First-principles data

1. Rb2NbF6 (space group P-3m1, trigonal), O_{F} defect, 1-in-18 replacement: r2SCAN+rVV10 (remark: doubtful: the cells may differ in a second way, such as a distortion that only some of them made, so their differences needn't come from the stated change) density of states within about 0.4 eV of the Fermi level 0.031 states/eV per atom
2. NbSnS2Se2 (space group P-3m1), neutral S interstitial, 24-atom cell, from the pure elements: LDA (remark: doubtful: it includes the strain energy of another functional's geometry) formation energy 0.6 eV
3. ScCr2Te4 (space group C2/m, monoclinic), (001) slab, d_slab = 12.2 Å: LDA density of states within about 0.2 eV of the Fermi level 0.582 states/eV per atom, spin polarisation near the Fermi level 54.63 %, largest spin moment on one atom 3.564 μB
4. Sn2InSbTe5 (space group Cmc21), sheet, 2 layers: HSE12s ionization energy 4.8 eV
5. anatase TiO2 (space group I41/amd), Gd substituting for Ti, 1 in 10: PBEsol substitution energy 2.4 eV
6. InAlBP3 (space group P3m1, trigonal), (11-20) slab, d_slab = 7.4 Å: rMS-RPBEl calculated band gap 1.1 eV
7. TaPd2Cu (space group I4/mmm, tetragonal), (100) slab, d_slab = 7.7 Å: rev-vdW-DF2 surface energy 2.4 J/m2
8. Ti2Rh3 (space group I4/mmm), (001) surface, 14.9 Å film: rev-vdW-DF2 density of states within about 0.2 eV of the Fermi level 0.653 states/eV per atom
9. TiNbWAl5 (space group P4/mmm, tetragonal), Ta_{W} defect, 1-in-4 replacement: MACE-MPA-0 (machine-learned potential) substitution energy -0.8 eV
10. LiSr3IrO6 (space group R-3c, rhombohedral), Pd_{Ir} defect, 1-in-4 replacement: r2SCAN density of states within about 0.4 eV of the Fermi level 0.230 states/eV per atom, spin polarisation near the Fermi level -97.07 %, net spin moment of the cell 7 μB, largest spin moment on one atom 1.131 μB
11. CaTi2Ir3 (space group P4/mmm, tetragonal): HSE06 calculated band gap 0.0 eV
12. Si2CSn (space group Fmm2), (100) surface, 5.5 Å film: PBEsol electron affinity 4.6 eV
13. Pd3Se (space group Cmcm, orthorhombic), (100) slab, d_slab = 11.5 Å: r2SCAN work function 4.2 eV
14. AgZn2GaS4 (space group I-42m, tetragonal), (100) slab, d_slab = 5.5 Å: r2SCAN+D4 (remark: doubtful: it includes the strain energy of another functional's geometry) surface energy 0.9 J/m2
15. ScAuSi (space group P-6m2, hexagonal), (11-20) slab, d_slab = 8.4 Å: r2SCAN+rVV10 calculated band gap 0.0 eV
16. NiCu4Al5 (space group P4/mmm), (110) surface, 8.3 Å film: r2SCAN work function 4.7 eV